Calculated properties

Formula & System & Method & Remark & Result \\
\hline
fluorinated rutile TiO2(110) (5.2 terminal F/nm², 5.2 bridging F/nm²) & etch step *TiF2 + *O + HF(g) + H2O(g) → *TiF2-F + *O-H + H2O(g) (HF splitting its H-F bond over TiF2 and O, with H2O as the proton's relay), initial bonds (Å) of one Ti at the site: O 1.86, O 1.90, O 1.90, O 2.02, F 1.97, F 1.97, cell area (nm²): 1.15 & r2SCAN+rVV10 & sensitive to the slab's thickness; the surface is metastable, as it has a lower form & zero-point energy correction to the co-adsorption energy of the reactant pair before reaction 0.18 eV; zero-point correction to ΔEr, non-interacting reactants to non-interacting products 0.14 eV \\
a-Si3N4 surface model with 4.3 NH2 sites and 4.3 NH sites per nm² & etch step (*N)2(*NH)SiF + HF(g) + H2O(g) → (*N)2SiF2 + *NH2 + H2O(g) (HF breaking the Si-N back bond (to *NH), with H2O as the proton's relay), Si site with initial bond lengths Si-F 1.61 Å and Si-N 1.70, 1.78, 1.82 Å, breaking the 1.70 Å bond, 1.16 nm² cell & r2SCAN+rVV10 & one patch of a glass that a learned potential made; one site of one small amorphous model; the surface is metastable, as it has a lower form & zero-point contribution to the pre-reaction co-adsorption energy of the two molecules 0.18 eV \\
hydroxylated α-cristobalite SiO2(101) (4.9 OH/nm², single silanols) & etch step (*CH2)2(*O)SiF + HF(g) + H2O(g) → (*CH2)2SiF2 + *OH + H2O(g) (HF breaking the Si-O back bond, with H2O as the proton's relay; CH2 in place of two of the site's O neighbours), 1.63 nm² surface cell & r2SCAN+rVV10 & - & zero-point contribution to the pre-reaction co-adsorption energy of the two molecules 0.19 eV; ZPVE term in ΔEr (sep. reactants → sep. products) 0.09 eV \\
(2×1)-reconstructed Si(100) surface with one NH2/H pair on every dimer and all NH2 on the same side of the row & etch step (*Si)2(*SiH)Si(NH2) + HF(g) + HF(g) → (*Si)2(*SiH)SiF + HF(g) + NH3(g) (HF replacing NH2, with a second HF as the proton's relay), 1.18 nm² surface cell & r2SCAN+rVV10 & - & zero-point contribution to the pre-reaction co-adsorption energy of the two molecules 0.16 eV; ZPVE term in ΔEr (sep. reactants → sep. products) 0.04 eV \\